Within r²SCAN+rVV10, NbFeSr2O6 (I4/m) (remark: not the ground state) is found to have a largest single-site spin moment (m_max) of 4.126 μB. AuAgCs2S2 (P-6m2) was studied in LDA+SOC, where its elastic tensor component C44 equals 17.64 GPa, its VRH Poisson's ratio equals 0.352, its polycrystalline longitudinal sound velocity equals 3.188 km/s, its transverse elastic wave velocity in the polycrystal equals 1.522 km/s and its elastic Debye temperature θ_D equals 170.3 K.